1. YWO4Br (C2/m): DFT-r2SCAN self-trapped electron level depth 1.99 eV, energy gain on self-trapping of an excess electron 0.72 eV, E_CBM − E_level for an electron self-trapped on tungsten 1.99 eV